Task: estimate the HSE06 result for intralayer Mo_i in freestanding 1L-MoS2 (2H, biaxial strain ε = −2%) (remark: the same atoms are lower as another defect; such sites, shapes and spins missed their lab check).
Answer: net spin moment (charge +1) 1 μB, net spin moment (charge 0) 0.0 μB and net spin moment (charge -1) 1 μB

Q: What does HSE06 give for interstitial hydrogen near the interface between amorphous Al2O3 and the underlying amorphous SiO2 (0.3 Å into the amorphous SiO2 from interface 2, bonded to 1 O at charge +1, bonded to 1 Al at charge -1) (remark: one site in one model; its depth differs with its charge)?
A: The net spin moment (charge state +1) is 0.00 μB, the length of the H atom's shortest bond, to O (charge state +1) is 0.972 Å and the intrinsic atomic orbital (IAO) charge of the H atom (charge state +1) is 0.45 e.

Task: estimate the HSE06 result for O vacancy with 2 added F atoms near the amorphous SiO2/amorphous InGaZnO4 interface (0.3 Å into the amorphous SiO2 from interface 1) (remark: one site in one model).
Answer: net spin moment (charge state 0) 0.00 μB

Q: What does r2SCAN give for an extra Mg atom in amorphous SiOₓ with x = 1.5 (charge +1, mean over cells' lowest sites) (remark: the glass is a bond-switching model)?
A: The net spin moment is 1 μB.